crystal & symmetry & case & functional & remark & result \\
\hline
WRh & P4/mmm, no. 123 & - & PET-OMAD-S (machine-learned potential) & - & bulk modulus B0 274 GPa \\
rhombohedral perovskite LaNiO3 & - & vanadium atom occupying a nickel lattice site, 12.5% V-doped & r2SCAN+rVV10 & - & spin polarization near EF 91.03 %; M_tot per cell 9 μB; largest single-site spin moment (m_max) 1.391 μB \\
ScAl4N5 & I-4m2 & neutral Al interstitial, 50-atom cell, from the pure elements & r2SCAN+D3(BJ)-ATM & doubtful: it includes the strain energy of another functional's geometry & energy of formation 5.42 eV \\
Ti5Ru2C3 & R-3m, no. 166 & V_{Ru}^{0} center, vs. pure elements, 40 atoms/cell & PBEsol & - & energy of formation 1.86 eV \\
MoNi8(100) surface & I4/mmm, no. 139 & 7.4-Å-thick slab & PBEsol & - & N(E) within ~0.2 eV of EF 1.400 states/eV per atom; spin polarization near EF -53.22 %; largest single-site spin moment (m_max) 0.574 μB \\
Cd7S4Se2Te & R3m, no. 160 & V_{Se}^{0} center (site 2 of 2), vs. pure elements, 42 atoms/cell & r2SCAN+rVV10 & doubtful: it includes the strain energy of another functional's geometry & energy of formation 3.18 eV \\
TiSb4 & Cmmm, no. 65 & - & SevenNet-0 (machine-learned potential) & - & bulk modulus B0 66 GPa \\
PbCd2Se3 & C2/c, no. 15 & - & r2SCAN & - & formation enthalpy -0.66 eV atom⁻¹ \\
Au2GeBi2(010) surface & P-1, no. 2 & 18.0-Å-thick slab & LDA & - & N(E) within ~0.2 eV of EF 0.423 states/eV per atom \\
Pd12Al3Cd & Im-3m, no. 229 & - & r2SCAN & - & N(E) within ~0.4 eV of EF 0.738 states/eV per atom \\
Zr3InB & Pm-3m, no. 221 & - & r2SCAN & - & N(E) within ~0.4 eV of EF 0.519 states/eV per atom \\
MoRh2Cu & I4/mmm, no. 139 & - & HSE06 & - & N(E) within ~0.4 eV of EF 0.395 states/eV per atom; isotropic shear modulus μ (Hill approximation) 111.7 GPa; E_VRH 294.4 GPa; ν (Hill average) 0.317; longitudinal acoustic velocity (polycrystalline average) 6.088 km s⁻¹; S-wave velocity of the polycrystalline material 3.149 km s⁻¹ \\